Calculated properties

Crystal & Symmetry & System & Method & Remark & Result \\
\hline
Gd2S3-type Y2O3 & Pnma & +0.8% biaxial strain in the (001) plane & r2SCAN meta-GGA & - & energy relative to the unstrained structure 1.518 meV/atom; average in-plane stress (tensile positive) 2.369 GPa \\
C4H20Cl6Ir2O6 & P-1 & +3% uniaxial strain along [100] & r²SCAN+rVV10+SOC & doubtful & electron band mass 4.23 m_0 \\